DFT results

## carbon in Fd-3m, compression ∥ [100], all other σ<sub>ij</sub> = 0
DFT-r2SCAN results
Young's modulus (at small strain): 1093 GPa

## indium phosphide in F-43m, stretched along [111], otherwise unconstrained
DFT-r2SCAN results
Young's modulus (at small strain): 112 GPa

## lithium niobate in R3c, structure type LiNbO<sub>3</sub>, compressive load ∥ [2-1-10], other σ<sub>ij</sub> = 0
DFT-r2SCAN results
Young's modulus (at small strain): 176 GPa

## titanium nitride in Fm-3m, stretched along [110], otherwise unconstrained
DFT-r2SCAN results
Young's modulus (at small strain): 484 GPa